Ga<sub>12</sub>SbTe<sub>8</sub>Se<sub>3</sub> (space group P31m, trigonal) (middle pair) was studied in PET-OMat-S (machine-learned potential) (remark: doubtful: it includes the strain energy of another functional's geometry), where its pair interaction energy (negative = attractive) equals 0.099 eV.
Within PBE, Sn substituting for Ga in CoCuGaAs (space group Pmn21) (1 in 8) is found to have a unit cell dimension a of 3.409 Å, a lattice parameter b of 5.785 Å, a lattice constant c of 5.874 Å, a mean distance between the dopant and its 8 nearest neighbours of 2.734 Å and a relative change in mean atomic volume of 1.619 %.
A neutral vacancy on the Se sublattice in PdSeS (space group P2<sub>1</sub>/c, monoclinic) (24-atom cell, from the pure elements) was studied in rev-vdW-DF2, where its formation enthalpy equals 1.5 eV.
Mg<sub>4</sub>Zn<sub>3</sub>CdTe<sub>8</sub> (space group R3m, rhombohedral) was studied in PET-OMat-S (machine-learned potential), where its atomic volume equals 33 Å³/atom.
The (11-20) facet of Ga<sub>2</sub>Al<sub>3</sub>Sb<sub>5</sub> (space group Cm, monoclinic) (4.3 Å film) was studied in PET-MAD-S 1.6 (machine-learned potential), where its surface energy γ equals 0.5 J/m^2.
BiSbSTe2 (space group R3m) was studied in r2SCAN+D3(BJ) (remark: doubtful: it includes the strain energy of another functional's geometry), where its heat of formation equals -0.3 eV/atom.
Ge<sub>5</sub>C<sub>3</sub> (space group P-43m, cubic) was studied in GFN1-xTB (tight binding), where its longitudinal sound speed in the polycrystalline material equals 6.267 km/s, its transverse wave speed c<sub>T</sub> in a polycrystalline solid equals 3.570 km/s and its Debye temperature from elastic constants equals 475.8 K.
The (010) surface of GeSi4C (space group Imm2) (3.6 Å film) was studied in PBE (remark: doubtful: it includes the strain energy of another functional's geometry), where its surface energy γ equals 0.9 J/m^2.
scandium monotelluride (space group P6<sub>3</sub>/mmc, hexagonal) was studied in MS2, where its N(E) within ~0.4 eV of E<sub>F</sub> equals 0.587 states/eV per atom.
Within r2SCAN, Ta on the Hf site in HfSiC<sub>2</sub> (space group R3m, rhombohedral) (1 in 7) is found to have a M<sub>tot</sub> per cell of 0.969 μ_B and a highest spin magnetic moment among all atomic sites of 0.106 μ_B.
RuIr<sub>3</sub>O<sub>8</sub> (space group Cmmm, orthorhombic) was studied in LDA (remark: doubtful: it includes the strain energy of another functional's geometry), where its heat of formation equals -1.2 eV/atom.
A neutral vacancy on the Al sublattice in wurtzite aluminum phosphide (space group P6<sub>3</sub>mc, hexagonal) (36-atom cell, Al-rich) was studied in r2SCAN (remark: doubtful: it includes the strain energy of another functional's geometry), where its formation enthalpy equals 5.5 eV.
A (001) film of Fe (about 13 Å thick, with Mo for the outermost Fe) was studied in PBEsol, where its work function φ equals 4.8 eV.
A Se substitutional on Cl (SeCl) in KZn2BO3Cl2 (space group R32) (1 in 8) was studied in PBEsol, where its unit cell dimension a equals 4.962 Å, its lattice constant c equals 26.24 Å, its average distance from the dopant atom to the nearest neighboring atom equals 2.332 Å and its relative change in mean atomic volume equals 1.139 %.
The (11-20) facet of wurtzite indium antimonide (space group P6<sub>3</sub>mc, hexagonal) (9.4 Å film) was studied in LDA, where its CBM depth below vacuum equals 4.0 eV. Measurements on InSb (phase not stated) find an electron affinity of 4.59 eV (77 K).
Within PBEsol, the (11-20) facet of CdHgSeTe (space group R3m, rhombohedral) (6.7 Å film) is found to have a theoretical E<sub>g</sub>^dir of 1.105 eV.
Within LAK, neutral Cu on the Mg site (next to 12 Cu and 4 Mg) in Mg<sub>3</sub>CdCu<sub>8</sub> (space group P-4m2, tetragonal) (24-atom cell) is found to have a N(E) within ~0.4 eV of E<sub>F</sub> of 0.360 states/eV per atom.
CoNiPd<sub>2</sub> (space group Pmm2, orthorhombic) was studied in PBEsol, where its N(E) within ~0.4 eV of E<sub>F</sub> equals 1.301 states/eV per atom, its degree of spin polarisation around E<sub>F</sub> equals -57.79 % and its highest spin magnetic moment among all atomic sites equals 1.875 μ_B.
The (100) facet of Cd<sub>3</sub>SeTe<sub>2</sub> (space group Imm2, orthorhombic) (6.8 Å film) was studied in HSE06@PBE, where its theoretical VBM–CBM gap equals 2.2 eV.
A (110) film of SnO2 (about 7 Å thick, with Hf for the outermost Sn) was studied in HSEsol, where its ionization potential (IP) equals 7.3 eV.
Within LDA, the (10-10) facet of NiPt (space group R-3m, rhombohedral) (3.8 Å film) is found to have a surface energy γ of 2.4 J/m^2.
Within PW91, the (110) surface of MnFePdNi (space group P4mm) (3.8 Å film) is found to have a work function φ of 4.3 eV.
Within r2SCAN, the neutral O interstitial in C15 Laves phase BaPd<sub>2</sub> (24-atom cell) is found to have a N(E) within ~0.4 eV of E<sub>F</sub> of 0.303 states/eV per atom.
Within PBE, the (11-20) facet of wurtzite tin carbide (space group P6<sub>3</sub>mc, hexagonal) (8.9 Å film, hydrogen-capped) is found to have a theoretical VBM–CBM gap of 2.2 eV.